Computed values

- molybdenum in Im3̄m, pair of substitutional tantalum (replacing molybdenum) and interstitial carbon atoms, 108-atom host supercell: r²SCAN (remark: not checked against measurements; only an order of magnitude, with no vibrational entropy) equilibrium log₁₀[c_pair/(c1 c2)] in dilute solution at 100 °C (c1 and c2 for unpaired atoms, all concentrations per host atom) 2.8, equilibrium log₁₀[c_pair/(c1 c2)] in dilute solution at 400 °C (c1 and c2 for unpaired atoms, all concentrations per host atom) 1.9
- cobalt in Fm3̄m, interstitial-interstitial H–O complex, 108-atom host supercell: RPBE on rescaled r2SCAN geometries (remark: not checked against measurements; only an order of magnitude, with no vibrational entropy) equilibrium log₁₀[c_pair/(c1 c2)] in dilute solution at 100 °C (c1 and c2 for unpaired atoms, all concentrations per host atom) 1.3, equilibrium log₁₀[c_pair/(c1 c2)] in dilute solution at 400 °C (c1 and c2 for unpaired atoms, all concentrations per host atom) 1.2
- Ru in P63/mmc, Si-Cl pair (Si on Ru's site and Cl off-centre on a vacant Ru site), 96-site supercell: RPBE on rescaled r2SCAN geometries (remark: not checked against measurements; may include binding to the vacancy beside Cl; the interaction reaches far, so further shells and periodic images may matter; only an order of magnitude, with no vibrational entropy) equilibrium log₁₀[c_pair/(c1 c2)] in dilute solution at 100 °C (c1 and c2 for unpaired atoms, all concentrations per host atom) 4.5, equilibrium log₁₀[c_pair/(c1 c2)] in dilute solution at 400 °C (c1 and c2 for unpaired atoms, all concentrations per host atom) 2.8